[r²SCAN molecular dynamics] bare alpha-quartz SiO2(0001) capped by Si–O–Si bridges, one impact of a neutral 25 eV Ar atom, incident along the normal, aimed at a point 0.1 Å from the highest Si atom, on a line that passes 1.57 Å from O at the top and 1.51 Å from O 0.1 Å below the top, slab at 0 K, depths below the host's highest atom, negative above it (remark: one trajectory, not a mean): increase in potential energy at t = 1.2 fs = -0.03 eV, increase in potential energy at t = 7.1 fs = 0.12 eV, increase in potential energy at t = 13.1 fs = 1.53 eV, increase in potential energy at t = 19.5 fs = 7.98 eV, increase in potential energy at t = 24.4 fs = 15.79 eV, increase in potential energy at t = 38.5 fs = 9.95 eV
[HSE06] ferroelectric orthorhombic HfO2, lanthanum-tantalum pair (La_Hf–Ta_Hf), charge -1, spin 1/2, about C1 symmetry, nucleus: Ta with 7 O at 1.94 to 2.26 Å, part of the defect and with the most spin (remark: transition-metal guests' couplings missed their lab check; much of the isotropic part may be the PAW potential's error; the PAW potential made test molecules' isotropic parts too large; the electron may be partly the host's own; the orbital term is left out, and may be large; the isotropic part lacks core polarization; in a test radical the isotropic part was over 25% off the all-electron value): tantalum-181 hyperfine A-tensor principal value closest to zero = -285 MHz, ¹⁸¹Ta principal hyperfine constant of second-largest magnitude = -462 MHz, largest-magnitude principal value of A(¹⁸¹Ta) = -557 MHz
[PBEsol on r²SCAN geometries] V2AlC in P6_3/mmc, osmium replacing carbon (Os_C) (remark: not checked against measurements): solution energy of Os relative to bulk Os and diamond = 6.42 eV
[LAK on r²SCAN geometries] amorphous In-Ga-Zn oxide (In:Ga:Zn = 4:2:3), O atom (bonded to 3 In; 2.90 Å from the defect) at an O vacancy with one H 2.8 Å away (charge -1; as H on metal; the missing O was bonded to 3 In; the metals nearest to the vacant site are In at 1.9 Å, In at 2.0 Å, In at 2.5 Å, In at 3.1 Å and In at 3.2 Å) (remark: such values missed their lab check; a learned potential made the glass; metals trap two of the electrons, and in HSE06 such forms are almost never as stable as charge +1): electric quadrupole coupling constant C_Q of the O-17 nucleus = 4.75 MHz
[harmonic transition-state theory on optB88-vdW//rev-vdW-DF2] the reaction TiCpCl3* → TiCl3* + (Cp)* on Al-terminated γ-TiAl(110) precovered with 19.0 Ti per nm², 1.37 nm² cell (remark: the same calculation in rev-vdW-DF2 missed its lab check on clean surfaces' barriers; the surface itself rearranges; the layer rearranges into a lower form than its reference; an adsorbed state may be short-lived; it may split as it lands; the barrier may be far too high, as the path may not begin at the reactant's lowest pose; the path may rise further; only an estimate, as no saddle converged; may be too fast, as any rise to the separated fragments isn't counted): log10(kf/s⁻¹) at 200 °C = 4.6, log10(kf/s⁻¹) at 300 °C = 6.0, log10(kf/s⁻¹) at 400 °C = 7.0
[optB88-vdW//rev-vdW-DF2] HfCpCl3 adsorbed on Si-terminated HfSi(210) (axes b < c < a) (remark: the same calculation in rev-vdW-DF2 missed its lab check): adsorption energy (negative values indicate binding) = -2.40 eV, formation energy relative to Hf(s), CH4(g), HCl(g) and H2(g) = -2.23 eV
[RPBE] TiN in Fm-3m, ordered substitutional alloy with W occupying 1/8 of the Ti sites, neutral Ti7WN8 cell of symmetry Fm-3m, in tension along [100], other stresses relaxed (remark: not checked against measurements; earlier instabilities weren't tested; the pure host has one before its peak; too small to tell from the k-mesh's error): Δσ_ideal/σ_ideal(pure host) = -0.9 %
[r²SCAN+rVV10] isolated slab with 8 metal-atom layers built from bulk ferroelectric Pca21 Hf0.5Zr0.5O2 in the (101) orientation, polarization along the c axis, alternating Hf/Zr layers, coverage of 1 H2O per 37 Å² on each surface (remark: not checked against measurements; includes the effect of the field from its faces' net charge; it may have no barrier to the lower form; only metastable): relative energy (vs. this slab's lowest-energy structure found) = 22 meV per cation
[r²SCAN+rVV10] amorphous InGaZnO4 with 6.9 OH/nm², band of the rock of SiH2 bonded to N and O (one mode per cell) at the reacting site before the step O-SiH2(NEt2)* + H2O → O-SiH2(OH)* + HNEt2 (earlier: SiH2(NEt2)2 binds at O-H and loses NEt2 as HNEt2), lateral cell size 1.2 nm² (remark: one small patch, and a learned potential made the glass): proportion of the band due to the named motion = 56 %
[PBEsol on r²SCAN geometries] TaC in Fm-3m, Be solute, Δμi ≤ 0 and vacancy E_f ≥ 0 as the only bounds on the rich limits, no limits from other compounds (remark: the same calculation in r2SCAN missed its lab check; this route is in doubt): equilibrium activation energy for diffusion by the Ta vacancy mechanism, relative to its most stable site (Ta-rich limit) = 8.34 eV, equilibrium activation energy Q for diffusion via Ta vacancies in the C-rich limit, measured from its lowest-energy site = 7.21 eV
[PBEsol ΔSCF on r²SCAN geometries] wurtzite GaN, fluorine-indium pair (F_N–In_Ga), charge 0, atom: N with 3 Ga at 1.90 to 1.92 Å and 1 In at 2.18 Å, 2.2 Å from the defect (remark: such values missed their lab check): N 1s XPS chemical shift relative to the defect-free host = -0.53 eV
[r²SCAN+rVV10] amorphous-phase Ga2O3, one Kr atom, at one cell's bottleneck, in a ring of 6 Ga and 6 O atoms, centred 1.23 Å from the nearest atom of the undisturbed glass, closest contact Kr to O 2.53 Å, at the transition state (remark: a learned potential made the glass; bonds of the glass change; a lower path may be missing): harmonic wavenumber ν̃ of the highest-frequency guest mode in a rigid glass matrix = 210 cm-1, 2nd highest harmonic vibrational wavenumber of the guest in the rigid glass = 150 cm-1
[LC-ωPBE] dangling bond on a germanium atom with two Ge and one O nearest neighbors, in the vicinity of the SiO2/Ge(001) interface, 0.6 Å into the Ge from interface 1, total charge 0, reaction: Ge• + HCl → Ge-Cl + H (remark: one path at one site in one model; an end point may not be fully relaxed; may include a change elsewhere in the stack; not checked against measurements): asymptotic reaction energy (separated reactants to separated products) = 1.61 eV
[RPBE//rev-vdW-DF2] elementary step SiH2I2(ads) → SiH2I(ads) + I(ads) on CsCl-structured RuSi(110) terminated by both Ru and Si, at a trimethylenemethane precoverage of 2.1 nm⁻², 0.97 nm² cell, tmm: trimethylenemethane (remark: not checked against measurements; the surface itself rearranges; the layer rearranges into a higher form than its reference, and a lower one may exist; it may split as it lands): reaction energy at infinite separation of the adsorbed species = -1.38 eV
[PBEsol ΔSCF on r²SCAN geometries] monoclinic HfO2(010) sandwiched between TiN(001) electrodes, O atom (bonded to 1 Al at 1.77 Å, 1 Hf at 1.99 Å and 1 Ti at 2.04 Å; bonded to the added Al; 2.0 Å into the monoclinic HfO2(010) from the electrode's outer plane) at Al on Hf's site (3.3 Å into the monoclinic HfO2(010) from the electrode's outer plane) in a stack (remark: atoms' shifts narrowly missed their lab check; one small model of the interface; the stack has a lower, rebuilt form; the shift's zero is unsure by a few tenths of an eV): oxygen 1s core-electron binding energy relative to its average between 3 and 5.5 Å from the metal in defect-free monoclinic HfO2(010) = -0.55 eV, initial-state term of ΔEB(O 1s) relative to the mean EB at 3–5.5 Å from the metal in defect-free monoclinic HfO2(010) = -0.58 eV, screening part of the O 1s XPS chemical shift, measured from the mean line position 3–5.5 Å away from the metal in (010)-oriented monoclinic HfO2 with the defect absent = 0.03 eV
[r²SCAN+rVV10] Sn_2 on clean W-terminated WC(0001), most stable horizontal arrangement: smallest Sn-Sn separation within the cluster = 2.98 Å, shortest distance to a surface W atom = 2.78 Å, sum of the Bader charges of the cluster atoms = -0.04 e, total Hirshfeld spin moment of the cluster = 0.0 μB, adhesion energy relative to the free cluster frozen in its supported geometry (positive = bound) = 6.63 eV
[r²SCAN on HSE06 geometries] C in Fd-3m, Ag on C's site, charge +1, spin 1, about C3v symmetry, nucleus: C with 4 C at 1.53 to 1.56 Å, 2.55 Å from the atom with the most spin, mean of 3 alike: atomic spin population (Voronoi partitioning) = 0.017 electrons
[RPBE//rev-vdW-DF2] reaction W(CH3)6* → W(CH3)5* + CH3* on Si-terminated tetragonal WSi2(112) precovered with 7.2 H per nm², simulation cell of 1.24 nm² in the surface plane (remark: the reactant is unbound in this method, so this means little): intrinsic activation energy of the surface step, from the adsorbed reactant = 0.53 eV
[ωB97M-V/SMD//B3LYP-D4] the aqueous cleavage of the Ga-N bond of GaF2(H2O)-NHGa(OH)2(H2O) (a cluster model of GaN) by HCl, 3 further explicit waters, etchant at 1 mol/L, its parts already together, a path on which the metal first binds the new group (remark: this method missed its lab check; the metal has fewer neighbors than in many solids, so may react far more easily than its film; the metal may hold too few waters; ωB97M-V's barriers on metals are below measured ones; forms with a further bridge, which can be much lower, were left out): free energy of activation ΔG_act (25 °C, max. rise from reactants or any prior minimum) = 58.0 kJ/mol, log10 k (Eyring, per bond, k in s⁻¹, 25 °C, 1 M preassociated etchant) = 2.6
[HSE06] diamond cubic Si in Fd-3m, gold-germanium pair (Au_Si–Ge_Si), M_tot = 3 μ_B at q = 0, M_tot = 2 μ_B at q = -1, metastable state at q = -1 (remark: the spin is unsure; the pair isn't bound at some charges; from an extrapolated curve; such barriers missed their lab check, and real ones can be far lower): classical e⁻ capture barrier (CCD curve crossing, q_initial = 0) = 0.11 eV, classical hole-capture energy barrier from the crossing of the configuration-coordinate curves, initial charge -1 = 0.65 eV
[r2SCAN] amorphous indium gallium zinc oxide with an atomic ratio of In:Ga:Zn = 1:4:1, Ga atom (bonded to 4 O; 2.69 Å from the defect) at an O vacancy holding two H (charge +2; as one H on metal and a hydroxyl; the missing O was bonded to 3 Ga and 1 Zn; nearest metals Ga at 1.8 Å, Ga at 2.0 Å, Ga at 2.4 Å, Zn at 2.7 Å and Ga at 3.5 Å) (remark: not checked against measurements; a learned potential made the glass; without the cell's charged background, about 0.2 eV higher per unit of positive charge; with the core hole its sign may differ): initial-state Ga 1s core-level shift (CLS) from the mean Ga binding energy in the defect-free film = -0.21 eV, Ga 1s binding energy shift without final-state effects, relative to the same atom in the absence of the defect = 0.29 eV
[r²SCAN molecular dynamics] W(110), with half a layer of O in threefold hollows (2×1), recoil ejection of O from the surface, kick 25° from the outward normal at a random open azimuth to the O atom, which has 3 O-W bonds to the surface and is outermost, 1.13 nm² cell at 0 K, one trajectory after a recoil of 8.207 eV: mag. moment on the O (atomic spheres, 6.62 fs) = 0.00 μB, mag. moment on the O (atomic spheres, 13.71 fs) = 0.00 μB, mag. moment on the O (atomic spheres, 25.24 fs) = 1.10 μB, mag. moment on the O (atomic spheres, 40.36 fs) = 1.30 μB, mag. moment on the O (atomic spheres, 61.8 fs) = 1.43 μB, mag. moment on the O (atomic spheres, 88.57 fs) = 1.46 μB
[harmonic transition-state theory on r²SCAN+rVV10//rev-vdW-DF2] SiH3Cl* → SiH2Cl* + H* on the Si-terminated Mo3Si(110) surface with 3.7 N(CH3)2/nm² preadsorbed, simulation cell of 1.35 nm² in the surface plane (remark: the same calculation in rev-vdW-DF2 missed its lab check on clean surfaces' barriers; the layer rearranges into a higher form than its reference, and a lower one may exist; the search may have missed a lower arrangement of the layer): log10 of the reverse rate constant in s⁻¹ at 300 °C, per site at unit coverages = 12.9, base-10 logarithm of the reaction probability per incident gas molecule at 300 °C, if not blocked by the layer = 0.0
[transition-state theory with Eckart tunneling on ωB97M-V//ωB97X-D3(BJ)] the gas-phase abstraction Ru(cymene)(chd) + OH → Ru(cyclo[C(CH(CH2)(CH3))CHCHC(CH3)CHCH])(chd) + H2O, chd: 1,3-cyclohexadiene, cymene: p-cymene (remark: not checked against measurements): log10 k_HPL at 100 °C (k in cm³/molecule/s) = -13.2, log10 k_HPL at 200 °C (k in cm³/molecule/s) = -13.2, log10 k_HPL at 300 °C (k in cm³/molecule/s) = -13.1, log10 k_HPL at 400 °C (k in cm³/molecule/s) = -13.1